Calculated properties

[rev-vdW-DF2] CH₃CHI adsorbed on the (111) face of rhodium after preadsorption of 1.9 C5H4CH3 groups per nm², lateral cell area: 1.57 nm² (remark: an adsorbed state may be short-lived): Bader net charge Q_ads = -0.04 e, ΔΦ_ads = -0.14 eV, harmonic ν_max of the adsorbate = 3023 cm-1
[rev-vdW-DF2] NH₃ adsorbed on (321)-oriented Mo precovered with ethylbenzene at 1.2 × 10¹⁴ molecules/cm², 1.67 nm² cell, PhEt: ethylbenzene: Bader net charge Q_ads = 0.05 e, ΔΦ_ads = -0.25 eV, harmonic ν_max of the adsorbate = 3435 cm-1
[rev-vdW-DF2] SiH₂Cl on Si-terminated CoSi₂(111) with 9.9 Cl atoms per nm² preadsorbed, lateral cell area: 1.12 nm² (remark: the surface itself rearranges; the layer has a lower arrangement that the search missed; may include a further rebuilding of the surface): Bader net charge Q_ads = 0.12 e, ΔΦ_ads = -0.01 eV, harmonic ν_max of the adsorbate = 2212 cm-1